First-principles data

AM05 run on Y2PdAuAl4 [Amm2, #38], neutral Y-on-Al antisite (5-fold site), periodic cell with 32 atoms finished: mean density of states in a window of roughly ±0.4 eV centred on EF = 0.391 states/eV per atom
r2SCAN run on Y6ScInN8 [P2/m], neutral Y vacancy (site 4 of 4), 32-atom cell finished: calculated widest band gap in the vicinity of the Fermi level = 0.964 eV, calculated ε(lowest unoccupied) − ε(highest occupied) = 0.000 eV
r2SCAN+SOC run on Sc6ZnIn [P4/mmm], Hg substituting for Zn, 1 in 4 finished: mean density of states in a window of roughly ±0.4 eV centred on EF = 1.337 states/eV per atom
HSE06 run on La2ZnCrO6 [R-3], (11-20) surface, 5.5 Å film finished: magnetic moment per atom = 0.20 μ_B/atom
rVV10 run on ZnBi2F12 [P-1, #2] (remark: without LO-TO splitting) finished: highest optical phonon frequency at Γ = 545 cm^-1
HSE06 run on HfZn8 [I4/mmm, #139], neutral C interstitial, 27-atom supercell, Hf-rich conditions (remark: doubtful: it includes the strain energy of another functional's geometry) finished: E_form = 1.50 eV
r2SCAN run on CoAg2Cu2 [Fmmm, #69] finished: magnetic moment per atom = 0.36 μ_B/atom
rVV10 run on ScHfTe4 [P2/m, #10] finished: E_form = -0.85 eV atom⁻¹
evGW0@r2SCAN run on alpha-GeSe [Pnma], Co substituting for Ge, 1 in 16 finished: calculated widest band gap in the vicinity of the Fermi level = 1.371 eV, calculated ε(lowest unoccupied) − ε(highest occupied) = 1.371 eV [measured: undoped GeSe (Pnma): band gap 1.08 eV (indirect)]
HSEsol run on Sc2NiAl4Ge2(101) surface [I4/mmm, #139], thickness t = 7.8 Å (remark: doubtful) finished: mean density of states in a window of roughly ±0.2 eV centred on EF = 0.306 states/eV per atom
HISS run on Y2InP(11-20) surface [R-3m, #166], thickness t = 7.7 Å (remark: doubtful: it includes the strain energy of another functional's geometry) finished: specific surface energy = 1.21 J/m2
HSE06+D3(BJ) run on Hf3ZrS7Te [Pm, #6], neutral S self-interstitial, 24-site supercell, all Δμ = 0 relative to the elemental phases (remark: doubtful: it includes the strain energy of another functional's geometry) finished: E_form = 0.47 eV